{"formula": "Zn3P2O8", "sg": "#2", "case": "uniaxially strained by -2.25% along [010], zero transverse strain", "xc": "N12", "calculated E_g^dir [eV]": 4.065}
{"formula": "MgCd3SeTe3", "sg": "#160", "xc": "evGW0@r2SCAN", "calculated E_g^dir [eV]": 1.999}
{"formula": "Sc6S2Se2Te5", "sg": "#12", "xc": "HSE06+D3(BJ)", "calculated E_g^dir [eV]": 1.372}
{"formula": "BaYLiSSe2", "sg": "#63", "case": "using the BaScLiSSe2 cell parameters", "xc": "DFT (PBEsol)", "calculated E_g^dir [eV]": 1.450}
{"formula": "Hf2TiSe6", "sg": "#12", "case": "ε_[010] = +1%, uniaxial", "xc": "HSEsol", "calculated E_g^dir [eV]": 0.683}
{"formula": "In2Ga4TeS3Se2", "sg": "#8", "case": "shear strain of +3% between the [010] and [001] directions", "xc": "HSE06+D3", "calculated E_g^dir [eV]": 1.974, "total energy per atom referenced to zero strain [meV/atom]": 0.787, "shear stress [GPa]": 0.309}
{"formula": "Mg3SnSe2Te2", "sg": "R3m", "case": "-1.2% biaxial strain in the (11-20) plane", "xc": "HSE06 hybrid DFT", "calculated E_g^dir [eV]": 1.679}
{"formula": "AgH4WNSe4", "sg": "#82", "xc": "TASK", "calculated E_g^dir [eV]": 2.074}
{"formula": "C10H8Br2Cl2P2Pt", "sg": "#2", "xc": "HSE06+D3(BJ)", "calculated E_g^dir [eV]": 2.877}
{"formula": "Sr3Bi2Se4Te2", "sg": "R-3m", "case": "on the lattice of Sr3Bi2S4Te2", "xc": "rev-vdW-DF2", "calculated E_g^dir [eV]": 0.755}
{"formula": "C7H4Cl2O", "sg": "P21", "case": "+3% biaxial strain in the (001) plane", "xc": "HSE06+D3", "calculated E_g^dir [eV]": 3.933, "harmonic mean of the directional hole effective masses [m0]": 3.283, "total energy per atom referenced to zero strain [meV/atom]": 0.540, "average in-plane stress (tensile positive) [GPa]": 0.438}
{"formula": "Nb2MoO8", "sg": "#35", "case": "ε_[010] = -1.2%, uniaxial", "xc": "MGGAC", "calculated E_g^dir [eV]": 2.303}
{"formula": "ZnSiPBi", "sg": "#9", "xc": "DSH", "calculated E_g^dir [eV]": 0.896}
{"formula": "SrInCuS2Se", "sg": "#63", "xc": "SCAN0", "calculated E_g^dir [eV]": 2.096}
{"formula": "NiCdF6", "sg": "#148", "case": "ε_[0001] = -1%, uniaxial", "xc": "MN12-SX", "calculated E_g^dir [eV]": 4.366}
{"formula": "MgBe4SSe4", "sg": "R3m", "case": "+2% biaxial strain in the (10-10) plane", "xc": "GW (G₀W₀@r2SCAN)", "calculated E_g^dir [eV]": 4.082}
{"formula": "chalcopyrite-type ZnGeP2", "case": "-1% (110) biaxial strain", "observed": "unstrained ZnGeP2 (I-42d): smallest direct gap 2.39 eV (300 K, reflectance spectra), hole mass 0.5 m_e (260 to 430 K, transport)", "xc": "HSE06 hybrid DFT", "calculated E_g^dir [eV]": 1.964, "harmonic mean of the directional hole effective masses [m0]": 0.248, "total energy per atom referenced to zero strain [meV/atom]": 2.302, "average in-plane stress (tensile positive) [GPa]": -1.871}
{"formula": "Cu2SiSe3", "sg": "Cc", "case": "-2.4% biaxial strain in the (010) plane, other dimensions held", "xc": "HSE06 hybrid DFT", "calculated E_g^dir [eV]": 1.671, "harmonic mean of the directional hole effective masses [m0]": 0.344}
{"formula": "Bi2SbGaS6", "sg": "#160", "xc": "HSE06+D3(BJ)", "calculated E_g^dir [eV]": 1.145}
{"formula": "In2Ga2S3Te", "sg": "Pm", "xc": "PBEsol+D3", "calculated E_g^dir [eV]": 1.087}
{"formula": "K2AuLiTe2", "sg": "C2/m", "xc": "PBE0-1/3", "calculated E_g^dir [eV]": 3.665, "optical transition energy (median) [eV]": 6.526}
{"formula": "Al2SeSCl2", "sg": "Pm", "case": "-2.4% uniaxial strain along [010]", "xc": "MN12-SX", "calculated E_g^dir [eV]": 4.912, "harmonic mean of the directional hole effective masses [m0]": 0.616, "optical transition energy (median) [eV]": 8.822}
{"formula": "K3Tl3H4F2", "sg": "#5", "case": "using the Cs3K3H4F2 cell parameters", "xc": "HSE06 hybrid DFT", "calculated E_g^dir [eV]": 1.255}
{"formula": "Pb7SSe5Te", "sg": "#160", "case": "ε_[0001] = +3%, uniaxial", "xc": "DFT-LDA", "remark": "doubtful: the gap is so narrow that the bands may be crossed or inverted", "calculated E_g^dir [eV]": 0.346}
{"formula": "Rb2CdGeSe4", "sg": "#82", "case": "shear strain of +3% between the [100] and [001] directions", "xc": "rVV10", "calculated E_g^dir [eV]": 1.397}
{"formula": "Ti2SnPtS8", "sg": "P3m1", "case": "-2.4% biaxial strain in the (0001) plane, other dimensions held", "xc": "GW (G₀W₀@HSE06)", "calculated E_g^dir [eV]": 1.542}
{"formula": "Ga8Te5Se3", "sg": "#6", "case": "ordered Pm structure with 19% unlike-atom pairs", "xc": "HSE06+D3", "calculated E_g^dir [eV]": 1.241, "energy measured from that of the Pm ordering with an unlike-pair fraction of 36% [meV/atom]": 0.081}
{"formula": "PbZrO3", "sg": "#99", "case": "using the PbSnO3 cell parameters", "xc": "DFT (PBEsol)", "calculated E_g^dir [eV]": 2.467}
{"formula": "C4Cl4S3", "sg": "#2", "xc": "PBE0", "calculated E_g^dir [eV]": 4.046}
{"formula": "C20H10N4O2", "sg": "#2", "xc": "M08-SO", "calculated E_g^dir [eV]": 4.185}
{"formula": "RbPbRhF6", "sg": "#216", "case": "using the RbBaRhF6 cell parameters", "xc": "RS-DDH", "calculated E_g^dir [eV]": 5.248}
{"formula": "Zr3Pt2NiGe3", "sg": "#156", "case": "+1% biaxial strain parallel to (11-20), zero out-of-plane strain", "xc": "HSE06 hybrid DFT", "calculated E_g^dir [eV]": 1.753, "harmonic mean of the directional hole effective masses [m0]": 0.449, "total energy per atom referenced to zero strain [meV/atom]": 4.121, "average in-plane stress (tensile positive) [GPa]": 3.482}